| crystal | space group | system | method | remark | mean bond length at the Ge site for 5-fold coordination [Å] |
|---|---|---|---|---|---|
| La₂Pd₂Ga₄SiGe | Pmn2₁, orthorhombic | SL with (m, n) = (2, 2) | r²SCAN | doubtful: the cells may differ in a second way, such as a distortion that only some of them made, so their differences needn't come from the stated change | 2.579 |